GaIn$_4$As$_3$N$_2$ (#44) was studied in DFT-LDA (remark: doubtful: it includes the strain energy of another functional's geometry), where its mixing energy relative to GaIn$_4$N$_5$ and GaIn$_4$As$_5$ in the Imm2 structure equals 107.4 meV atom⁻¹.